{"formula": "AuTl", "sg": "Fm-3m", "xc": "r2SCAN+rVV10", "density [g/cc]": 13.71, "decomposition energy ΔE_d (compound minus competing phases) [meV atom⁻¹]": 70, "cohesive energy (E_coh) [eV/atom]": 3.05, "density of states at the Fermi level [per eV per atom]": 0.30}
{"formula": "SnMoO4", "sg": "P213", "xc": "r2SCAN+rVV10", "density [g/cc]": 4.95, "decomposition energy ΔE_d (compound minus competing phases) [meV atom⁻¹]": 134, "cohesive energy (E_coh) [eV/atom]": 5.37}
{"formula": "Li4Ca3Si2N6", "sg": "C2/m", "xc": "r²SCAN", "density [g/cc]": 2.87, "decomposition energy ΔE_d (compound minus competing phases) [meV atom⁻¹]": -28, "cohesive energy (E_coh) [eV/atom]": 4.53}
{"formula": "Mg1 Na2 S4 Sn1", "sg": "No. 82", "xc": "r²SCAN", "density [g/cc]": 2.57, "cohesive energy (E_coh) [eV/atom]": 3.53}
{"formula": "LiMgZn3P3", "sg": "Cm", "xc": "r²SCAN", "density [g/cc]": 3.78, "decomposition energy ΔE_d (compound minus competing phases) [meV atom⁻¹]": 33, "cohesive energy (E_coh) [eV/atom]": 2.75}
{"formula": "Au1 F6 Hg2 Sb1", "sg": "No. 148", "xc": "r2SCAN+rVV10", "density [g/cc]": 9.07, "decomposition energy ΔE_d (compound minus competing phases) [meV atom⁻¹]": 39, "cohesive energy (E_coh) [eV/atom]": 3.14, "density of states at the Fermi level [per eV per atom]": 0.07}
{"formula": "Al1 La2", "sg": "No. 140", "xc": "GGA-PBE", "density [g/cc]": 5.62, "decomposition energy ΔE_d (compound minus competing phases) [meV atom⁻¹]": 49, "cohesive energy (E_coh) [eV/atom]": 4.19, "density of states at the Fermi level [per eV per atom]": 1.16}
{"formula": "Ga4 Lu1 Mo2", "sg": "No. 139", "xc": "r²SCAN", "density [g/cc]": 9.31, "decomposition energy ΔE_d (compound minus competing phases) [meV atom⁻¹]": 0, "cohesive energy (E_coh) [eV/atom]": 4.23, "density of states at the Fermi level [per eV per atom]": 0.44}
{"formula": "Li2HfCl6", "sg": "P-31m", "xc": "r2SCAN+rVV10", "density [g/cc]": 3.36, "decomposition energy ΔE_d (compound minus competing phases) [meV atom⁻¹]": -30, "cohesive energy (E_coh) [eV/atom]": 4.16}
{"formula": "mercury(II) metavanadate", "sg": "No. 2", "xc": "r2SCAN+rVV10", "density [g/cc]": 5.71, "decomposition energy ΔE_d (compound minus competing phases) [meV atom⁻¹]": 29, "cohesive energy (E_coh) [eV/atom]": 5.15}
{"formula": "TlBSe3", "sg": "Cc", "xc": "r2SCAN+rVV10", "density [g/cc]": 6.25, "decomposition energy ΔE_d (compound minus competing phases) [meV atom⁻¹]": -2, "cohesive energy (E_coh) [eV/atom]": 3.64}
{"formula": "Br2 Cl2 K2 Mg1", "sg": "No. 139", "xc": "r2SCAN+rVV10", "density [g/cc]": 2.80, "decomposition energy ΔE_d (compound minus competing phases) [meV atom⁻¹]": -3, "cohesive energy (E_coh) [eV/atom]": 3.42}
{"formula": "La3Te4", "sg": "I-43d", "xc": "r²SCAN", "density [g/cc]": 6.71, "decomposition energy ΔE_d (compound minus competing phases) [meV atom⁻¹]": 15, "cohesive energy (E_coh) [eV/atom]": 4.84, "density of states at the Fermi level [per eV per atom]": 0.93}
{"formula": "La2 Na1 O6 Ta1", "sg": "No. 14", "xc": "r²SCAN", "density [g/cc]": 6.91, "decomposition energy ΔE_d (compound minus competing phases) [meV atom⁻¹]": -5, "cohesive energy (E_coh) [eV/atom]": 6.75}
{"formula": "cubic perovskite caesium calcium bromide", "sg": "No. 221", "xc": "r2SCAN+rVV10", "density [g/cc]": 3.79, "decomposition energy ΔE_d (compound minus competing phases) [meV atom⁻¹]": -14, "cohesive energy (E_coh) [eV/atom]": 3.74, "lab value": "CsCaBr3 (Pm-3m): density = 3.72 g/cm³ (Eu2+-doped)"}
{"formula": "Au1 K2 Sb1", "sg": "No. 63", "xc": "r2SCAN+rVV10", "density [g/cc]": 5.02, "decomposition energy ΔE_d (compound minus competing phases) [meV atom⁻¹]": -37, "cohesive energy (E_coh) [eV/atom]": 2.70}
{"formula": "H6 Na1 Ru1 Y1", "sg": "No. 216", "xc": "DFT-LDA", "density [g/cc]": 4.49}
{"formula": "SnSiN2", "sg": "Cmce", "xc": "r²SCAN", "density [g/cc]": 4.72, "decomposition energy ΔE_d (compound minus competing phases) [meV atom⁻¹]": 309, "cohesive energy (E_coh) [eV/atom]": 4.82}
{"formula": "Ni1 S2 Zr1", "sg": "No. 156", "xc": "r²SCAN", "density [g/cc]": 5.23, "decomposition energy ΔE_d (compound minus competing phases) [meV atom⁻¹]": -6, "cohesive energy (E_coh) [eV/atom]": 5.44, "density of states at the Fermi level [per eV per atom]": 0.03}
{"formula": "Se1 Te1", "sg": "No. 152", "xc": "optB86b-vdW", "density [g/cc]": 5.92, "decomposition energy ΔE_d (compound minus competing phases) [meV atom⁻¹]": 4}
{"formula": "Cd2 Rh3 Sn1", "sg": "No. 164", "xc": "GGA-PBEsol", "density [g/cc]": 11.30, "density of states at the Fermi level [per eV per atom]": 0.19}
{"formula": "Mo1 P4 V3", "sg": "No. 187", "xc": "r²SCAN", "density [g/cc]": 5.70, "decomposition energy ΔE_d (compound minus competing phases) [meV atom⁻¹]": 39, "cohesive energy (E_coh) [eV/atom]": 4.98, "density of states at the Fermi level [per eV per atom]": 0.42}
{"formula": "HgCl2", "sg": "Pnma", "xc": "r2SCAN+rVV10", "density [g/cc]": 5.70, "decomposition energy ΔE_d (compound minus competing phases) [meV atom⁻¹]": -100, "cohesive energy (E_coh) [eV/atom]": 1.97, "lab value": "density = 5.44 g/cm³, cohesive energy = 125.8 kcal/mol (298 K)"}
{"formula": "Zn2Se4O9", "sg": "P-1", "xc": "r2SCAN+rVV10", "density [g/cc]": 4.69, "cohesive energy (E_coh) [eV/atom]": 3.64}
{"formula": "Au2 Cl4 Zn1", "sg": "No. 82", "xc": "r2SCAN+rVV10", "density [g/cc]": 6.08, "decomposition energy ΔE_d (compound minus competing phases) [meV atom⁻¹]": 234, "cohesive energy (E_coh) [eV/atom]": 2.64}
{"formula": "PbIF", "sg": "Pnma", "xc": "r2SCAN+rVV10", "density [g/cc]": 7.27, "decomposition energy ΔE_d (compound minus competing phases) [meV atom⁻¹]": 17, "cohesive energy (E_coh) [eV/atom]": 3.48}
{"formula": "laurionite-type barium hydroxide iodide", "xc": "r2SCAN+rVV10", "density [g/cc]": 4.75, "decomposition energy ΔE_d (compound minus competing phases) [meV atom⁻¹]": -66, "cohesive energy (E_coh) [eV/atom]": 4.31}
{"formula": "Cd1 Hg1 Mg1", "sg": "No. 107", "xc": "r²SCAN", "density [g/cc]": 8.76, "decomposition energy ΔE_d (compound minus competing phases) [meV atom⁻¹]": 43, "cohesive energy (E_coh) [eV/atom]": 1.19, "density of states at the Fermi level [per eV per atom]": 0.25}
{"formula": "La1 Ni2 Sn2", "sg": "No. 129", "xc": "r²SCAN", "density [g/cc]": 8.07, "decomposition energy ΔE_d (compound minus competing phases) [meV atom⁻¹]": -14, "cohesive energy (E_coh) [eV/atom]": 4.53, "density of states at the Fermi level [per eV per atom]": 0.63}
{"formula": "HfGeS", "sg": "P4/nmm", "xc": "r²SCAN", "density [g/cc]": 9.03, "decomposition energy ΔE_d (compound minus competing phases) [meV atom⁻¹]": -42, "density of states at the Fermi level [per eV per atom]": 0.11, "lab value": "density = 9.09 g/cm³ (tetragonal, X-ray density)"}
{"formula": "Cl6 Nb1 O2 W1", "sg": "No. 44", "xc": "r2SCAN+rVV10", "density [g/cc]": 3.73, "decomposition energy ΔE_d (compound minus competing phases) [meV atom⁻¹]": 24, "cohesive energy (E_coh) [eV/atom]": 4.58}
{"formula": "K2 Sb4 Zn5", "sg": "No. 121", "xc": "r²SCAN", "density [g/cc]": 5.22, "cohesive energy (E_coh) [eV/atom]": 2.05, "density of states at the Fermi level [per eV per atom]": 0.034}